Simulation summary

1. SrCeO₃ (space group P3m1, trigonal), -1% biaxial strain parallel to (0001): MACE-MPA-0 (machine-learned potential) mean atomic volume 15.6 Å³/atom
2. HfSnSSe₃ (space group P3m1, trigonal): PBE+D3(BJ) K0 36 GPa